Nb₆Zn₆N in Fd-3m by DFT (r2SCAN) → mean Bader charge (Nb) 0.74 e, mean Bader charge (Zn) -0.44 e, mean Bader charge (N) -1.77 e
Fr₂GaCl₅ in I4mm by r2SCAN+rVV10 → mean Bader charge (Fr) 0.89 e, mean Bader charge (Ga) 1.66 e, mean Bader charge (Cl) -0.69 e
Ag₃Cu₃P₂S₈ in P1 by DFT (r2SCAN) → mean Bader charge (Ag) 0.46 e, mean Bader charge (Cu) 0.57 e, mean Bader charge (P) 1.35 e, mean Bader charge (S) -0.72 e
RbCrP₂O₅S₂ in C2 by DFT (r2SCAN) → mean Bader charge (Rb) 0.89 e, mean Bader charge (Cr) 1.77 e, mean Bader charge (P) 3.42 e, mean Bader charge (O) -1.51 e, mean Bader charge (S) -0.97 e
BaSnH₂Cl₈ in P-1 by r2SCAN+rVV10 → mean Bader charge (Ba) 1.66 e, mean Bader charge (Sn) 2.14 e, mean Bader charge (H) 0.40 e, mean Bader charge (Cl) -0.57 e
Rb₂CeO₃ in C2/m by DFT (r2SCAN) → mean Bader charge (Rb) 0.81 e, mean Bader charge (Ce) 2.28 e, mean Bader charge (O) -1.30 e
La₂SiTe in R-3m by r2SCAN+rVV10 → mean Bader charge (La) 1.57 e, mean Bader charge (Si) -1.86 e, mean Bader charge (Te) -1.29 e
Zn₅Al₂ in P4/mbm by DFT (r2SCAN) → mean Bader charge (Zn) -0.37 e, mean Bader charge (Al) 0.91 e
TeSe₂O₆ in R3 by r2SCAN+rVV10 → mean Bader charge (Te) 2.55 e, mean Bader charge (Se) 2.08 e, mean Bader charge (O) -1.12 e
YPd₂Zn₄ in P4₂/mnm by DFT (r2SCAN) → mean Bader charge (Y) 1.77 e, mean Bader charge (Pd) -1.08 e, mean Bader charge (Zn) 0.10 e
C₆H₃Cl₂OTl in P2₁/c by r2SCAN+rVV10 → mean Bader charge (Tl) 0.76 e, mean Bader charge (H) 0.07 e, mean Bader charge (C) 0.14 e, mean Bader charge (O) -1.25 e, mean Bader charge (Cl) -0.29 e
Bi₄Mn₆O₁₉ in I23 by r2SCAN+U → mean Bader charge (Bi) 2.12 e, mean Bader charge (Mn) 2.01 e, mean Bader charge (O) -1.08 e
Nb₆Mo₅Ga in Immm by DFT (r2SCAN) → mean Bader charge (Nb) 0.61 e, mean Bader charge (Mo) -0.60 e, mean Bader charge (Ga) -0.69 e
PtIn in C2/m by DFT (r2SCAN) → mean Bader charge (Pt) -0.84 e, mean Bader charge (In) 0.84 e
HgCd₂ in I4/mmm by DFT (r2SCAN) → mean Bader charge (Hg) -0.43 e, mean Bader charge (Cd) 0.21 e
Sr₂LaZn₆ in P6/mmm by DFT (r2SCAN) → mean Bader charge (Sr) 1.34 e, mean Bader charge (La) 1.39 e, mean Bader charge (Zn) -0.68 e
In₅Bi in C2/m by DFT (r2SCAN) → mean Bader charge (In) 0.05 e, mean Bader charge (Bi) -0.26 e
yttrium monosilicide in P2₁/m by DFT (r2SCAN) → mean Bader charge (Y) 1.51 e, mean Bader charge (Si) -1.51 e
Y7Ru2Te2 in Imm2 by DFT (r2SCAN) → mean Bader charge (Y) 1.33 e, mean Bader charge (Ru) -3.04 e, mean Bader charge (Te) -1.63 e
BaZn₃Al₄ in P4/mmm by DFT (r2SCAN) → mean Bader charge (Ba) 1.16 e, mean Bader charge (Zn) -1.27 e, mean Bader charge (Al) 0.66 e
FeCr2Se4 in C2/m by DFT (r2SCAN) → mean Bader charge (Fe) 1.03 e, mean Bader charge (Cr) 1.24 e, mean Bader charge (Se) -0.88 e
Ca₂Mg₂Zn in C2/c by DFT (r2SCAN) → mean Bader charge (Ca) 1.26 e, mean Bader charge (Mg) 0.08 e, mean Bader charge (Zn) -2.68 e
K₂SrIn₇ in Cmcm by DFT (r2SCAN) → mean Bader charge (K) 0.73 e, mean Bader charge (Sr) 1.36 e, mean Bader charge (In) -0.40 e
Tl₂BaNp₃O₁₂ in C2/m by r2SCAN+U → mean Bader charge (Tl) 0.86 e, mean Bader charge (Ba) 1.65 e, mean Bader charge (Np) 2.93 e, mean Bader charge (O) -1.01 e
Ca₂Pd₅Pt₅ in Pmmm by DFT (r2SCAN) → mean Bader charge (Ca) 1.50 e, mean Bader charge (Pd) -0.19 e, mean Bader charge (Pt) -0.41 e
BaPt₂Sb₂ in P2₁/m by DFT (r2SCAN) → mean Bader charge (Ba) 1.31 e, mean Bader charge (Pt) -0.97 e, mean Bader charge (Sb) 0.31 e
Hf₂TaPd in P4/mmm by DFT (r2SCAN) → mean Bader charge (Hf) 1.09 e, mean Bader charge (Ta) -0.76 e, mean Bader charge (Pd) -1.42 e
C₁₈H₂₄Au₂Cl₂N₈P₂ in P-1 by r2SCAN+rVV10 → mean Bader charge (Au) 0.05 e, mean Bader charge (C) 0.26 e, mean Bader charge (P) 2.11 e, mean Bader charge (N) -1.27 e, mean Bader charge (H) 0.09 e, mean Bader charge (Cl) -0.56 e
Na₅CuO₄ in P4/nmm by DFT (r2SCAN) → mean Bader charge (Na) 0.85 e, mean Bader charge (Cu) 1.03 e, mean Bader charge (O) -1.32 e
C₁₆H₁₂FNO₂S in P-1 by r2SCAN+rVV10 → mean Bader charge (C) 0.03 e, mean Bader charge (H) 0.08 e, mean Bader charge (O) -1.35 e, mean Bader charge (N) -1.27 e, mean Bader charge (S) 3.29 e, mean Bader charge (F) -0.73 e
NaBaZr₂F₁₁ in I4₁/a by DFT (r2SCAN) → mean Bader charge (Na) 0.92 e, mean Bader charge (Ba) 1.77 e, mean Bader charge (Zr) 2.90 e, mean Bader charge (F) -0.77 e
Nb₃O₇F in Cmmm by DFT (r2SCAN) → mean Bader charge (Nb) 2.95 e, mean Bader charge (O) -1.16 e, mean Bader charge (F) -0.74 e